Simulation summary

[transition-state theory on r2SCAN+rVV10] H12Si108 model of a-Si:H with 10% H, one HCl molecule, bottleneck site of one cell, centred 1.29 Å from the nearest atom of the original gas-free glass, encircled by 16 Si ring atoms, nearest contact hydrogen to hydrogen at 1.34 Å (remark: not checked against measurements; a learned potential made the glass; for the intact gas, which may also react with the glass; uncertain by an order of magnitude or more; a real film may be far more permeable): log10 of the permeability in mol/(m s Pa) (that cell's, dilute gas, 25 °C) = -48.1, log10 of the permeability in mol/(m s Pa) (that cell's, dilute gas, 200 °C) = -36.1, log10 of the permeability in mol/(m s Pa) (that cell's, dilute gas, 400 °C) = -30.0
[rev-vdW-DF2//r2SCAN+rVV10] clean GaAs(001)-c(4×4)β surface, reaction 2 As (top layer) → As2(g) + a dimer vacancy (desorption of a group V dimer) at the two atoms of one dimer (bare As and bare As), site: central dimer of a block, cell area: 1.28 nm² (remark: not checked against measurements; for the first to leave a perfect terrace): reaction energy (to the separated products) = 4.27 eV